Calculated properties

Crystal	Space group	Case	Method	Average volume per atom [Å³ per atom]
Na2PtC2 (sodium platinum carbide)	P-3m1	-	PET-OMAD-S (machine-learned potential)	18.2
ZrVN2 (zirconium vanadium nitride)	Imm2	-	PBEsol	10.3
MnFe2Ni9 intermetallic	P-3m1	under biaxial strain of +0.75% in the (0001) plane	SevenNet-0 (machine-learned potential)	11.2
AuAg2Sb3 (gold silver antimonide)	Fmm2	-	MACE-MPA-0 (machine-learned potential)	23.5